Calculated properties

We ran optB88-vdW on the (100) surface of Ba2As in I4/mmm (12.3 Å film) and found that its electron work function is 2.56 eV.
We ran HSE12s on a (101)-cut slab of In3Sr2Ba (film thickness ~8 Å, {310}-oriented with respect to the parent cubic axes, Al in place of the outermost In) (remark: doubtful) and found that its electron work function is 2.90 eV.
We ran r2SCAN meta-GGA on the rhombohedral BiSnAg(10-11) surface in R-3m (11.5 Å slab) and found that its electron work function is 4.44 eV.
We ran SCAN+rVV10 on the (11-20) surface of NiCuSn2 in P-3m1 (8.0 Å film) and found that its electron work function is 4.67 eV.
When a 2D sheet of monoclinic SnMnS4 in P2/m (number of layers: 3) is calculated with rVV10, the electron work function is 6.22 eV.
When the cubic AlZnCuPd(110) surface in F-43m (6.3 Å slab) is calculated with HSE06 hybrid DFT (remark: doubtful: the k-mesh, or the interpolation on it, may be too coarse), the electron work function is 4.71 eV.
We ran DFT (PBEsol) on a 2D sheet of NbAsSe5 (remark: doubtful: the k-mesh, or the interpolation on it, may be too coarse) and found that its electron work function is 4.75 eV.
We ran HSE06 hybrid DFT on the cubic GaNiFeMn(110) surface in F-43m (8.0 Å slab) (remark: doubtful) and found that its electron work function is 4.47 eV.
We ran DFT (PBEsol) on a (100) slab of orthorhombic iridium tetrafluoride (IrF4) in Fdd2 (11.7 Å slab) and found that its electron work function is 7.28 eV.
When the (110) surface of Ti4RhAg in P4/mmm (8.5 Å film) is calculated with vdW-DF3-opt2, the electron work function is 4.26 eV.
When the cubic MoV3(110) surface in Fm-3m (8.5 Å slab) is calculated with r2SCAN meta-GGA, the electron work function is 4.73 eV.
We ran DFT (PBEsol) on the (101) surface of CoCu8 in I4/mmm (9.7 Å film) and found that its electron work function is 4.65 eV.
We ran DFT (PBEsol) on the tetragonal CoFe5Mn2(100) surface in I4mm (9.8 Å slab) and found that its electron work function is 4.93 eV.
When a (10-10)-cut slab of Ir3Mg2Sb (film thickness ~8 Å, plane indexed on the ordered lattice, In replacing the outermost Mg atoms) is calculated with r2SCAN meta-GGA, the electron work function is 4.52 eV.
When the (11-20) surface of Nb4B2SnS in P-6m2 (6.6 Å film) is calculated with DFT-LDA, the electron work function is 4.10 eV.
When the (110) surface of ScPt2In in Fm-3m (11.5 Å film) is calculated with DFT (PBEsol), the electron work function is 4.21 eV.
We ran HSE03 on the orthorhombic InMg5(100) surface in Amm2 (6.5 Å slab) and found that its electron work function is 3.31 eV.
We ran r2SCAN meta-GGA on the monoclinic Sn2Au(001) surface in C2/c (4.3 Å slab) and found that its electron work function is 4.21 eV.
We ran BLYP on the monoclinic Cu2NiRh(010) surface in C2/m (3.8 Å slab) and found that its electron work function is 3.99 eV.
We ran r2SCAN+SOC on the orthorhombic Rh3Ta2(010) surface in Fdd2 (9.8 Å slab) and found that its electron work function is 4.55 eV.
We ran DFT (PBEsol) on the tetragonal UPS(100) surface in P4/nmm (5.6 Å slab) and found that its electron work function is 3.61 eV.
We ran DFT-LDA on the tetragonal Sn4Ir(100) surface in P4/nbm (6.3 Å slab) and found that its electron work function is 4.36 eV.
We ran HSE06 hybrid DFT on a (010) slab of monoclinic yttrium monocarbide (YC) in C2/m (5.2 Å slab) and found that its electron work function is 3.13 eV.
When a (001)-cut slab of AlY (ca. 11 Å thick) is calculated with MGGAC, the electron work function is 3.52 eV.
We ran HSE06 hybrid DFT on neutral antisite Se on the Co sublattice in a sheet of PtCoSe4 (periodic cell with 36 atoms) and found that its electron work function is 5.89 eV.
When the monoclinic SnRhY2(010) surface in P21/m (5.8 Å slab) is calculated with HSE06 hybrid DFT, the electron work function is 3.28 eV.
We ran rMS-RPBEl on a (110)-cut slab of SnPtSc (thickness of about 9 Å, with substitution of the outermost Pt by Au) and found that its electron work function is 4.07 eV.
When the trigonal Al3Ni2Pt(10-10) surface in P-3m1 (10.8 Å slab) is calculated with DFT (PBEsol), the electron work function is 4.64 eV.
When Sb substituting for Sn (site 2 of 2) in a sheet of PtSn2HfSe8 (on 1 of 6 sublattice sites) is calculated with HSE06 hybrid DFT, the electron work function is 5.62 eV.
When the hexagonal SnPtMg(10-10) surface in P-62m (4.3 Å slab) is calculated with r2SCAN meta-GGA (remark: doubtful), the electron work function is 4.21 eV.
We ran v2-sregTM on the tetragonal Al3Ir(100) surface in P42/mnm (9.8 Å slab) and found that its electron work function is 4.54 eV.
We ran DFT-LDA on a (001) film of Nb2Ru (about 10 Å thick) and found that its electron work function is 4.31 eV.